Simulation summary

Formula, System, Functional, Remark, Zero-point correction to the forward barrier (with hydrogen) [eV], Zero-point correction to the forward barrier (with deuterium) [eV], Zero-point correction to the reverse barrier (with hydrogen) [eV], Zero-point correction to the reverse barrier (with deuterium) [eV], Zero-point correction to the reaction energy (with hydrogen) [eV], Zero-point correction to the reaction energy (with deuterium) [eV]
an O vacancy near the interface of amorphous Al2O3 on amorphous In3GaZn2O8, "0.4 Å into the amorphous Al2O3 from interface 2, total charge +2, reaction: H in the O vacancy + H on a nearby anion → the vacancy + H2", r2SCAN, one path at one site in one model; only H's modes are counted; not checked against measurements, -0.148, -0.105, -0.033, -0.023, -0.116, -0.082
a regular Hf-O bond near the interface of amorphous HfO2 on amorphous InGa3Zn2O8, "3.0 Å into the amorphous HfO2 from interface 1, total charge 0, reaction: Hf-O + H2O → Hf-OH + H-O", r2SCAN, "one path at one site in one model; a route with other bond changes is lower; may include a change elsewhere in the stack; the reactants have a lower arrangement; the products have a lower arrangement; only H's modes are counted, with one too many at the saddle; not checked against measurements", -0.008, -0.006, 0.018, 0.013, -0.026, -0.018
a regular Al-O bond near the interface of amorphous Al2O3 on amorphous InGa3Zn2O8, "1.9 Å into the amorphous Al2O3 from interface 1, total charge 0, reaction: Al-O + H2 → Al-H + H-O", r2SCAN, "one path at one site in one model; the bonds that change differ from those named; the end is hardly a minimum; only H's modes are counted, with one too many at the saddle; not checked against measurements", -0.067, -0.047, -0.039, -0.028, -0.028, -0.020
an O vacancy near the interface of amorphous La2O3 on amorphous SiO2, "0.3 Å into the amorphous SiO2 from interface 1, total charge +1, reaction: H in the O vacancy → the vacancy + H on a nearby anion", r2SCAN, one path at one site in one model; only H's modes are counted; not checked against measurements, -0.088, -0.062, -0.130, -0.092, 0.042, 0.030
Si DB backed by three C atoms near the 4H-SiC(0001)/Al2O3 interface, "0.8 Å into the 4H-SiC from interface 1, the Si face, (0001), of 4H-SiC against Al2O3, total charge 0, reaction: Si• + HF → Si-F + H", r2SCAN, "one path at one site in one model; a route with other bond changes is lower; only H's modes are counted, with one too many at the saddle; not checked against measurements", -0.135, -0.096, 0.008, 0.006, -0.143, -0.101
a regular O atom near the interface of amorphous SiO2 on amorphous InGaZnO4 (model 2), "4.2 Å into the amorphous InGaZnO4 from interface 1, total charge +1, reaction: O-H → H on another O, sought towards the channel's middle", r2SCAN, "one path at one site in one model; an end point may not be fully relaxed; more than one step, with one saddle converged; only H's modes are counted; not checked against measurements", -0.150, -0.106, -0.153, -0.108, 0.003, 0.002
V_N near the Al2O3/Al0.25Ga0.75N(0001) interface, "1.5 Å into the Al0.25Ga0.75N from interface 1, the Ga face, (0001), of Al0.25Ga0.75N against Al2O3, total charge +2, reaction: H in the N vacancy → the vacancy + H on a nearby anion", r2SCAN, one path at one site in one model; the products have a lower arrangement; only H's modes are counted; not checked against measurements, -0.023, -0.016, -0.190, -0.135, 0.167, 0.118
two-Si-backed N dangling-bond trap near Si3N4 on polar-face GaN, "2.7 Å into the amorphous Si3N4 from interface 1, the Ga face, (0001), of GaN against Si3N4, total charge 0, reaction: N-H + H′2 → N-H′ + HH′", r2SCAN, "one path at one site in one model; the bonds that change differ from those named; more than one step, with one saddle converged; only H's modes are counted, with one too many at the saddle; not checked against measurements", -0.052, -0.037, 0.007, 0.005, -0.059, -0.042
SiO2 on Si0.75Ge0.25(110) strained to the silicon lattice, "Si dangling bond (backed by three Si, a centre of the Pb family) near the interface, 0.7 Å into the Si0.75Ge0.25 from interface 2, total charge +1, reaction: Si-H + H on an anion → bare Si + H2", r2SCAN, one path at one site in one model; the H2 is bound to the site; only H's modes are counted; the same calculation in HSE06 missed its lab check, -0.131, -0.092, -0.016, -0.011, -0.114, -0.081
Si dangling bond back-bonded to two N and one O near the Si2N2O/Si(001) interface, "3.5 Å into the amorphous Si2N2O from interface 1, total charge 0, reaction: Si-H + H′2 → Si-H′ + HH′", r2SCAN, one path at one site in one model; only H's modes are counted; not checked against measurements, -0.052, -0.037, 0.004, 0.003, -0.056, -0.040
Si4O5N2 on Si(001), "Si dangling bond (backed by three Si, a centre of the Pb family) near the interface, 0.9 Å into the Si from interface 1, total charge +1, reaction: among the atoms of Si-H + H in a bond of the channel, a step that breaks Si-H and Si-H and forms Si-Si and H-H", r2SCAN, one path at one site in one model; a more direct path may be much lower; the end is hardly a minimum; the end differs between HSE06 and r2SCAN; a lower spin state wasn't relaxed; only H's modes are counted; the same calculation in HSE06 missed its lab check, -0.026, -0.018, -0.016, -0.011, -0.010, -0.007
a regular Ge-Ge bond near the interface of nitrided GeO2 on Ge(001), "1.1 Å into the Ge from interface 2, total charge 0, reaction: among the atoms of Ge-Ge + HF, a step that breaks Ge-Ge and F-H and forms Ge-H, Ge-H and Ge-F", r2SCAN, one path at one site in one model; a more direct path may be much lower; only H's modes are counted; not checked against measurements, -0.139, -0.098, -0.050, -0.036, -0.088, -0.062
"near-interface dangling-bond defect on a C atom bonded to three Si atoms, in SiO2 on the polar (0001)/(000-1) surfaces of 4H-SiC", "0.8 Å into the 4H-SiC from interface 2, the C face, (000-1), of 4H-SiC against SiO2, total charge 0, reaction: C-H + HF → C-F + H2", r2SCAN, "one path at one site in one model; only H's modes are counted, with one too many at the saddle; not checked against measurements", -0.175, -0.124, 0.051, 0.036, -0.225, -0.159
a regular O atom near the interface of amorphous SiO2 on β-Ga2O3(-201), "3.1 Å into the amorphous SiO2 from interface 2, total charge +1, reaction: O-H → H on another O, sought towards the channel's middle", r2SCAN, one path at one site in one model; only H's modes are counted; not checked against measurements, -0.112, -0.079, -0.132, -0.094, 0.020, 0.014
oxygen vacancy near the a-Al2O3/a-InGaZn4O7 interface, "5.2 Å into the amorphous Al2O3 from interface 1, total charge +1, reaction: H in the O vacancy → the vacancy + H on a nearby anion", r2SCAN, "one path at one site in one model; more than one step, with one saddle converged; the products have a lower arrangement; only H's modes are counted, with one too many at the saddle; not checked against measurements", 0.072, 0.051, 0.002, 0.002, 0.070, 0.049
•Si≡O3 defect near the SiO2/Si(110) interface, "4.3 Å into the amorphous SiO2 from interface 2, total charge 0, reaction: Si• + H2 → Si-H + H", r2SCAN, one path at one site in one model; the reactants have a lower arrangement; the products have a lower arrangement; only H's modes are counted; the same calculation in HSE06 missed its lab check, -0.136, -0.096, -0.065, -0.046, -0.071, -0.050
SiO2 on Si0.5Ge0.5(001) strained to the silicon lattice, "Si dangling bond (backed by two Si and one Ge, a centre of the Pb family) near the interface, 0.9 Å into the Si0.5Ge0.5 from interface 1, total charge +1, reaction: Si-H + H on an anion → bare Si + H2", r2SCAN, one path at one site in one model; the reactants have a lower arrangement; a lower spin state wasn't relaxed; only H's modes are counted; the same calculation in HSE06 missed its lab check, -0.132, -0.093, 0.037, 0.026, -0.169, -0.120
an N dangling bond (backed by two Al and one Ga) near the interface of SiO2 on the polar faces of Al0.25Ga0.75N, "0.8 Å into the Al0.25Ga0.75N from interface 2, the N face, (000-1), of Al0.25Ga0.75N against SiO2, total charge +1, reaction: N-H + H on an anion → bare N + H2", r2SCAN, "one path at one site in one model; the end was held apart, and is no minimum; a doubtful saddle; no saddle lies above both ends; more than one step, with one saddle converged; only H's modes are counted; not checked against measurements", -0.231, -0.163, 0.000, 0.000, -0.231, -0.163
oxygen vacancy near the a-HfO2/a-InGaZn4O7 interface, "0.6 Å into the amorphous InGaZn4O7 from interface 1, total charge +1, reaction: H in the O vacancy → the vacancy + H on a nearby anion", r2SCAN, one path at one site in one model; only H's modes are counted; not checked against measurements, -0.084, -0.060, -0.127, -0.090, 0.043, 0.030
In dangling bond (back-bonded to two P and one O) near the Al2O3/In-terminated InP(001) interface, "0.4 Å into the InP from interface 2, the lower cation-terminated (001) face of InP against Al2O3, total charge 0, reaction: In• + H2 → In-H + H", r2SCAN, "one path at one site in one model; the released atom ends up bonded, not free; may include a change elsewhere in the stack; the end was held apart, and is no minimum; a doubtful saddle; no saddle lies above both ends; only H's modes are counted; not checked against measurements", -0.077, -0.054, 0.000, 0.000, -0.077, -0.054
an O vacancy near the interface of amorphous HfO2 on amorphous InGaZnO4, "2.4 Å into the amorphous InGaZnO4 from interface 1, total charge +2, reaction: H in the O vacancy + H on a nearby anion → the vacancy + H2", r2SCAN, one path at one site in one model; only H's modes are counted; not checked against measurements, -0.123, -0.087, -0.007, -0.005, -0.115, -0.082
an O vacancy near the interface of amorphous Al2O3 on amorphous SiO2, "0.5 Å into the amorphous SiO2 from interface 1, total charge +1, reaction: H in the O vacancy → the vacancy + H on a nearby anion", r2SCAN, "one path at one site in one model; more than one step, with one saddle converged; the products have a lower arrangement; only H's modes are counted; not checked against measurements", -0.055, -0.039, -0.146, -0.103, 0.091, 0.065
Si3≡Si• dangling bond near the Al2O3/Si(001) interface, "0.5 Å into the Si from interface 2, the lower (001) face of Si against Al2O3, total charge 0, reaction: Si-H → bare Si + H in a nearby bond", r2SCAN, one path at one site in one model; only H's modes are counted; the same calculation in HSE06 missed its lab check, -0.059, -0.042, -0.062, -0.044, 0.003, 0.002
an O vacancy near the interface of monoclinic HfO2(001) on amorphous SiO2, "2.5 Å into the monoclinic HfO2 from interface 1, total charge 0, reaction: among the atoms of the O vacancy + H2, a step that breaks Hf-H and forms Hf-H and Hf-H", r2SCAN, "one path at one site in one model; a more direct path may be much lower; the start was held apart, and is no minimum; a doubtful saddle; no saddle lies above both ends; the path dips below its end; the products have a lower arrangement; only H's modes are counted; not checked against measurements", 0.000, 0.000, -0.029, -0.021, 0.029, 0.021